Computed values

Q: What does vdW-DF-cx give for ZrVSi2 (Immm) (on the lattice of TiVSi2)?
A: The density of states within about 0.2 eV of the Fermi level is 0.609 states/eV per atom and the mean Fermi velocity is 4.726 10⁵ m/s.

Q: What does DFT-r2SCAN give for AgAuCuSn (P3m1) ((0001) in-plane biaxial strain of -2%)?
A: The density of states within about 0.2 eV of the Fermi level is 0.394 states/eV per atom, the mean Fermi velocity is 9.380 10⁵ m/s and the mean in-plane stress, positive in tension is -2.244 GPa.

Q: What does DFT-PBE give for bcc chromium metal?
A: The density of states within about 0.2 eV of the Fermi level is 0.709 states/eV per atom, the mean Fermi velocity is 5.251 10⁵ m/s, the shear modulus (Hill average) is 128.4 GPa, the Young's modulus (Hill average) is 331.6 GPa, the elastic constant C11 is 517.9 GPa and the elastic constant C12 is 137.2 GPa.
In the lab, it shows a shear modulus of 115.3 GPa (bcc), a Young's modulus of 279 GPa (300 K, bulk), a C11 of 348 GPa (bcc) and a C12 of 67.8 GPa (bcc, single crystal, 298 K, adiabatic).

Task: estimate the DFT-PBE result for CoPdSi2 (P2_1/m) (shear strain of +1.2% between the [100] and [010] directions).
Answer: density of states within about 0.2 eV of the Fermi level 0.329 states/eV per atom, energy relative to the unstrained cell 0.612 meV/atom and shear stress 1.219 GPa

Task: estimate the DFT-PBEsol result for Ca3TaCAs2 (P-6m2).
Answer: density of states within about 0.2 eV of the Fermi level 0.566 states/eV per atom

Q: What does WC give for LaMn2Ni3 (P6/mmm)?
A: The density of states within about 0.2 eV of the Fermi level is 0.820 states/eV per atom, the spin polarisation near the Fermi level is -11.76 % and the largest spin moment on one atom is 2.941 μB.

Q: What does DFT (LDA) give for Ba2RuNbO6 (P4/mmm)?
A: The density of states within about 0.2 eV of the Fermi level is 0.354 states/eV per atom and the largest spin moment on one atom is 0.566 μB.

Task: estimate the revPBE result for antiperovskite Fe3PdN.
Answer: density of states within about 0.2 eV of the Fermi level 0.789 states/eV per atom, spin polarisation near the Fermi level -73.74 % and largest spin moment on one atom 2.692 μB

Task: estimate the DFT-PBE result for Pt5HgP (P4/mmm) ((001) in-plane biaxial strain of +2.4%).
Answer: density of states within about 0.2 eV of the Fermi level 0.599 states/eV per atom, energy relative to the unstrained cell 17.27 meV/atom and mean in-plane stress, positive in tension 6.382 GPa

Task: estimate the PBE+D3(BJ) result for AlVO2Se2 (P-6m2) (under 6 GPa pressure).
Answer: density of states within about 0.2 eV of the Fermi level 0.566 states/eV per atom and largest spin moment on one atom 0.322 μB

Task: estimate the revTPSS result for TiN (titanium mononitride) ((001) in-plane biaxial strain of +1.5%).
Answer: density of states within about 0.2 eV of the Fermi level 0.427 states/eV per atom, mean Fermi velocity 7.007 10⁵ m/s, energy relative to the unstrained cell 7.389 meV/atom and mean in-plane stress, positive in tension 9.557 GPa

Task: estimate the DFT-PBEsol result for YAu2P2 (I4/mmm) (in the unit cell of YNi2P2).
Answer: density of states within about 0.2 eV of the Fermi level 0.340 states/eV per atom

Q: What does GFN1-xTB (tight binding) give for PbSi3C2Ge2 (Cmm2) (under 5 GPa pressure)?
A: The density of states within about 0.2 eV of the Fermi level is 0.261 states/eV per atom.

Task: estimate the DFT-r2SCAN result for ZrMoN2 (P-3m1) (remark: doubtful).
Answer: density of states within about 0.2 eV of the Fermi level 0.311 states/eV per atom

Q: What does PBE+D3(BJ) give for AuBiSe2 (P3m1)?
A: The density of states within about 0.2 eV of the Fermi level is 0.255 states/eV per atom and the mean Fermi velocity is 4.116 10⁵ m/s.

Q: What does DFT-r2SCAN give for MoSi2-type Hf2Cu?
A: The density of states within about 0.2 eV of the Fermi level is 0.462 states/eV per atom and the mean Fermi velocity is 3.999 10⁵ m/s.

Q: What does DFT-PBE give for HfAl (P-6m2) (uniaxially strained by +1% along [1-100])?
A: The density of states within about 0.2 eV of the Fermi level is 1.112 states/eV per atom, the mean Fermi velocity is 3.725 10⁵ m/s, the energy relative to the unstrained cell is 0.375 meV/atom and the uniaxial stress, positive in tension is 0.770 GPa.

Q: What does DFT (LDA) give for TaWSe4 (P-6m2) ((0001) in-plane biaxial strain of +1%)?
A: The density of states within about 0.2 eV of the Fermi level is 0.428 states/eV per atom.

Task: estimate the AM05 result for NiCu3 (Cmmm) (under 4.5 GPa pressure).
Answer: density of states within about 0.2 eV of the Fermi level 0.492 states/eV per atom and mean Fermi velocity 5.588 10⁵ m/s

Q: What does DFT-PBE give for TaNbC (P3m1) (+0.75% biaxial strain in the (0001) plane)?
A: The density of states within about 0.2 eV of the Fermi level is 0.301 states/eV per atom.

Task: estimate the DFT-r2SCAN result for NbO2 (niobium dioxide) (P4_2/mnm) (in the unit cell of RuO2).
Answer: density of states within about 0.2 eV of the Fermi level 0.651 states/eV per atom

Q: What does WC give for potarite (PdHg) (P4/mmm) ((001) in-plane biaxial strain of +3%)?
A: The density of states within about 0.2 eV of the Fermi level is 0.403 states/eV per atom, the mean Fermi velocity is 7.614 10⁵ m/s and the mean in-plane stress, positive in tension is 1.395 GPa.

Q: What does DFT-PBE give for TaNb2N3 (Immm)?
A: The density of states within about 0.2 eV of the Fermi level is 0.463 states/eV per atom.

Q: What does LAK give for Mn2NiAuSb2 (R3m) (under 8 GPa pressure)?
A: The density of states within about 0.2 eV of the Fermi level is 0.154 states/eV per atom, the spin polarisation near the Fermi level is 98.21 % and the largest spin moment on one atom is 4.142 μB.

Task: estimate the PW91 result for Cu (copper).
Answer: density of states within about 0.2 eV of the Fermi level 0.293 states/eV per atom and mean Fermi velocity 11.24 10⁵ m/s

Q: What does DFT-PBEsol give for MnFeGe4 (I422) ((100) in-plane biaxial strain of -2%)?
A: The density of states within about 0.2 eV of the Fermi level is 0.505 states/eV per atom, the spin polarisation near the Fermi level is -15.48 %, the largest spin moment on one atom is 1.294 μB, the energy relative to the unstrained cell is 12.70 meV/atom and the mean in-plane stress, positive in tension is -7.576 GPa.

Task: estimate the WC result for NiTi2 (Fm-3m).
Answer: density of states within about 0.2 eV of the Fermi level 1.767 states/eV per atom

Q: What does DFT-r2SCAN give for InBP2 (R3m) (-3.6% biaxial strain in the (0001) plane)?
A: The density of states within about 0.2 eV of the Fermi level is 0.174 states/eV per atom and the mean Fermi velocity is 4.227 10⁵ m/s.

Q: What does r2SCAN+rVV10 give for a free-standing 2D crystal of Mn2AsPSe6 (in the unit cell of Mn2AsPS6) (remark: doubtful: a control may not isolate what it is meant to, or may not be quite as described)?
A: The density of states within about 0.2 eV of the Fermi level is 0.449 states/eV per atom, the spin polarisation near the Fermi level is 34.06 % and the largest spin moment on one atom is 3.517 μB.

Task: estimate the DFT-PBE result for NiCu (Pmmn) (+1.5% biaxial strain in (001), no Poisson relaxation).
Answer: density of states within about 0.2 eV of the Fermi level 0.991 states/eV per atom, mean Fermi velocity 2.319 10⁵ m/s, spin polarisation near the Fermi level -48.34 % and largest spin moment on one atom 0.322 μB

Q: What does DFT (LDA) give for Rb2Cu2Cl3Br3 (Cm) (remark: doubtful)?
A: The density of states within about 0.2 eV of the Fermi level is 0.653 states/eV per atom.

Q: What does DFT-PBE give for IrCo2NiGe2 (P-4m2) (in the unit cell of IrPd2NiGe2)?
A: The density of states within about 0.2 eV of the Fermi level is 1.152 states/eV per atom, the spin polarisation near the Fermi level is -77.49 % and the largest spin moment on one atom is 1.450 μB.